Computed values

compound; system; method; remark; ⁶⁷Zn C_Q [MHz]
amorphous InGaZnO₄ quenched at 3 K/ps; Zn atom (bonded to 4 O at 1.93 to 2.11 Å), pristine structure from quench run 1; HSE06 on r²SCAN geometries; "such values missed their lab check; a learned potential made the glass"; 31.5